Calculated properties

r2SCAN run on Ta2CrC3 [P-3m1] finished: total magnetic moment per atom = 0.4 μ_B/atom
PBEsol run on CoAl [P2₁3, no. 198] finished: lowest ω_opt(Γ) (< 0 if imaginary) = 140.8 1/cm
PBE run on InGaAs2N4 [P3m1] finished: elastic stiffness coefficient c33 = 171.3 GPa, elastic stiffness coefficient c44 = 51.92 GPa, polycrystalline Poisson's ratio ν (Hill average) = 0.386
r2SCAN+SOC run on HfZr₃N₄ [Pm3̄m, no. 221] (remark: doubtful: it includes the strain energy of another functional's geometry) finished: formation energy from the elements = -1.9 eV atom⁻¹
GFN1-xTB (tight binding) run on SiSn [P3̄m1, no. 164] finished: compression modulus = 56 GPa
SevenNet-l3i5 (machine-learned potential) run on Al₂PBi [R3̄m, no. 166] finished: compression modulus = 67 GPa
MACE-MPA-0 (machine-learned potential) run on TiSiC₂ [P3m1, no. 156], +1% (0001) biaxial strain finished: V/N = 12 Å³ per atom
GW (G0W0@LDA) run on 2H-SnS2 [P-3m1], +0.8% biaxial strain in the (0001) plane finished: calculated direct gap E_g,dir = 2.349 eV [lab value: unstrained SnS2 (CdI2 type, P-3m1): smallest direct gap = 2.88 eV (single crystal, forbidden direct transitions, optical absorption)]
PBE run on Pb₂Sn₂S₂TeSe [Pmm2, no. 25], +3% (001) biaxial strain finished: V/N = 31 Å³ per atom
PBE run on GeSc2Te4, sheet finished: lowest ω_opt(Γ) (< 0 if imaginary) = 36.95 1/cm
MACE-MPA-0 (machine-learned potential) run on In2GeSiO7 [Cm], -1.5% biaxial strain in the (001) plane finished: V/N = 13 Å³ per atom
PBE run on SrAl₂HfO₆ [P4/mmm, no. 123], P = 6 GPa (remark: without LO-TO splitting) finished: highest optical phonon frequency at Γ = 860 1/cm
PBE run on AuCuSnBi [P3m1], +2% biaxial strain in the (11-20) plane finished: lattice constant a = 4.485 Å, lattice parameter c = 5.480 Å, density ρ = 10.47 g/cm3, ⟨d_NN⟩ = 2.756 Å, shortest Cu–X distance (X in the first shell) = 2.665 Å, maximum first-shell Cu–neighbour separation r_max = 2.865 Å
SevenNet-0 (machine-learned potential) run on Ba2CuSe3 [P-6] (remark: without LO-TO splitting) finished: highest optical phonon frequency at Γ = 247 1/cm
PET-OMAD-S (machine-learned potential) run on HfSiC₂ [R3m, no. 160] (remark: without LO-TO splitting) finished: highest optical phonon frequency at Γ = 771 1/cm
PBEsol run on VNb₂TaO₈ [Cmm2, no. 35], -1% (001) biaxial strain finished: total magnetic moment per atom = 0.3 μ_B/atom
revPBE run on Re₂Se₃S, 2D form finished: average DOS within approximately ±0.2 eV of the Fermi level = 0.264 states/eV per atom
PBE run on PbTiO₃ [Amm2, no. 38], -1% (001) biaxial strain finished: strain energy = 2.408 meV per atom, mean biaxial stress (tension positive) = -3.008 GPa
PBE run on TiTaRu₂ [P4/mmm, no. 123], -1% [001] uniaxial strain finished: calculated bandgap = 0.0 eV
SCAN run on Nb₂Se₅ [Pmm2, no. 25] finished: average DOS within approximately ±0.4 eV of the Fermi level = 0.430 states/eV per atom
PET-MAD-S 1.6 (machine-learned potential) run on SnSiGe2 [P-4m2], -1% uniaxial strain along [100] finished: V/N = 25 Å³ per atom
rigid-ion Morse (force field) run on tetragonal BaTiO₃ [P4mm, no. 99], +0.8% (100) biaxial strain (remark: doubtful) finished: lowest ω_opt(Γ) (< 0 if imaginary) = 189.4 1/cm
AM05 run on Co₄HfZrSi₄ [Cmmm, no. 65] finished: average DOS within approximately ±0.2 eV of the Fermi level = 0.530 states/eV per atom
PBEsol run on Ba₃Sn₂Te₇ [I4/mmm, no. 139], P = 0.5 GPa finished: V/N = 36 Å³ per atom